DFT results

RPBE on r²SCAN geometries run on bare silicon (100) with p(2×2) dimer buckling, one impact of a neutral 25 eV H atom, normal incidence, impact line 1.79 Å from a top Si atom and 0.84 Å from another Si atom 1.4 Å below the top, slab at 0 K, at peak force on the projectile (remark: not checked against measurements; the pseudopotentials make the closest collision's repulsion too low; one trajectory, not a mean) finished: potential energy change ΔE_pot from the resting slab and far-off projectile = 20.86 eV